Formula & Symmetry & Case & Method & Remark & Result \\
\hline
Ca2PtAu & Fm-3m & - & r²SCAN & - & a 7.067 angstrom \\
Sr3EuMg4Bi8 & Amm2 & - & HSEsol & - & magnetization M 0.44 μB/atom \\
Ca2Ag3AlSn4 & C222 & Ge_{Sn} (site 3 of 3), 1 in 12 & r²SCAN & - & electronic DOS in a window of about ±0.4 eV centered on the Fermi energy 0.213 states/eV per atom \\
In2Al2N3Sb & Pm & - & GGA-PBEsol & - & electronic DOS in a window of about ±0.4 eV centered on the Fermi energy 0.159 states/eV per atom \\
CsRbAg2ZrTe4 & P2 & P_{Te} (site 1 of 2), 1 in 16 & r²SCAN & - & total magnetic moment per cell 1 Bohr magnetons; maximum atom-resolved spin moment 0.328 Bohr magnetons \\
LiVSi2O6 pyroxene & - & (001)-oriented surface, 9.9 Å film & MVS & - & EA 5.02 eV \\
Zr6RuIn & R-3 & (10-10) surface, 4.7 Å film & optB88-vdW & doubtful: it includes the strain energy of another functional's geometry & surface energy γ 1.58 J/m^2 \\
CuGe3As4 & Pmn21 & (110)-oriented surface, 10.4 Å film & r2SCAN+D3(BJ)-ATM & - & EA 4.60 eV \\